First-principles data

Calculations on holes in monoclinic GaAlO3 (C2/m) with r²SCAN + spin-orbit coupling yield a Seebeck coefficient α for a doping density of 1e+18/cm³ at 300 K of 706 μV/K, a Seebeck coefficient α for a doping density of 1e+19/cm³ at 300 K of 508 μV/K, a Seebeck coefficient α for a doping density of 1e+20/cm³ at 300 K of 314 μV/K and a Seebeck coefficient α for a doping density of 1e+21/cm³ at 300 K of 148 μV/K.
Calculations on Na<sub>2</sub>MgSi<sub>5</sub>O<sub>12</sub> pyroxene with r²SCAN yield a position of the strongest infrared absorption band of 993 cm⁻¹, an integrated intensity of the strongest infrared absorption band of 2025 km/mol, a total infrared intensity of 14922 km/mol and a largest ω<sub>LO</sub> among the polar modes of 1193 cm⁻¹.
Calculations on C<sub>9</sub>H<sub>18</sub>S<sub>2</sub>Te (P2<sub>1</sub>) with r²SCAN+rVV10 yield a nearest-neighbour bond length d(C–H) of 1.09 angstrom, a nearest-neighbour bond length d(C–S) of 1.81 angstrom and a nearest-neighbour bond length d(C–Te) of 2.17 angstrom.
With HSE06 + spin-orbit coupling, we obtain for p-type carriers in Cu<sub>2</sub>MgSiSe<sub>2</sub>S<sub>2</sub> (C2) a Seebeck coefficient α for a doping density of 1e+18/cm³ at 600 K of 705 μV/K, a Seebeck coefficient α for a doping density of 1e+19/cm³ at 600 K of 507 μV/K, a Seebeck coefficient α for a doping density of 1e+20/cm³ at 600 K of 317 μV/K and a Seebeck coefficient α for a doping density of 1e+21/cm³ at 600 K of 162 μV/K.